{"formula": "Ag₂PF₈", "sg": "C2/m", "xc": "rev-vdW-DF2", "avg. NN distance at the P site (6 neighbors) [Å]": 1.636}
{"formula": "ScGaAl₂P₄", "sg": "C2/m", "xc": "DFT-r2SCAN", "avg. NN distance at the P site (6 neighbors) [Å]": 2.575}
{"formula": "P₂Te₃", "sg": "C2/m", "xc": "r²SCAN+D3(BJ)", "avg. NN distance at the P site (6 neighbors) [Å]": 2.791}
{"formula": "PAs₃Te₆", "sg": "P2₁/m", "xc": "DFT-r2SCAN", "avg. NN distance at the P site (6 neighbors) [Å]": 3.026}
{"formula": "FeP₂S₄", "sg": "C2/m", "xc": "DFT-PBEsol", "avg. NN distance at the P site (6 neighbors) [Å]": 2.621}